Calculated properties

GGA-PBEsol gives fcc Ir Σ3(112)[1-10] symmetrical tilt grain boundary with Ru solute (0.72 nm² per solute atom) (remark: the same calculation in r2SCAN missed its lab check) a min E_seg vs. substitutional solute in bulk Ir (E_seg < 0: segregation favored) of 0.01 eV.

RPBE predicts that Ru at the Ir(111)/α-Al2O3(0001) coincidence interface with Al-terminated α-Al2O3 (0.77 nm² of interface per solute atom, surface cell ratio 3:1, relative rotation 30°, residual Al2O3 strain -1.1% / -1.1%) (remark: not checked against measurements; an idealized interface, with no sites tried inside the Al2O3; the cell's two interfaces act on each other across the thin layer) has a min E_seg vs. substitutional solute in bulk Ir (E_seg < 0: segregation favored) of -0.10 eV.

r²SCAN predicts that Cr at the Ir(111)/α-quartz SiO2(0001) coincidence interface with O-terminated SiO2 (solute on the most compressed Ir site, one per 0.83 nm², 13:4 cell match, 13.9° rotation, SiO2 strain -0.4% and -0.4%) (remark: not checked against measurements; an idealized interface, with no sites tried inside the SiO2; the partner has distorted) has an energy change on moving the solute from a substitutional site in bulk Ir to the segregation site of -0.47 eV.

RPBE predicts that solute Al at the coherent Ir(111)/Ru(0001) heterointerface (one solute atom per 0.77 nm², with Ru strained 0.5% and 0.5% to fit a 1:1 surface-cell match at 0° rotation) (remark: not checked against measurements; an idealized interface, with no sites tried inside the Ru) has a min E_seg vs. substitutional solute in bulk Ir (E_seg < 0: segregation favored) of 0.04 eV.